Computed values

Crystal	Space group	Theory	Bulk modulus [GPa]	measured
NbHfSr2O6	P4/mmm	PBEsol	179	-
CoRu7	Pmmm	PET-OMat-S (machine-learned potential)	271	-
AuNaO	P4/mmm	SevenNet-l3i5 (machine-learned potential)	53	-
zirconium orthogermanate	P21/c	MACE-MPA-0+D3(BJ) (machine-learned potential)	191	ZrGeO4 (I41/a): bulk modulus 238 GPa
half-Heusler RuTaSb	-	LDA+SOC	202	-
HfGe	Fm-3m	SevenNet-0 (machine-learned potential)	106	-
AlInGa2O6	P-3m1	PBEsol	197	-
LaBiAl2O6	R3	PET-OMat-S (machine-learned potential)	156	-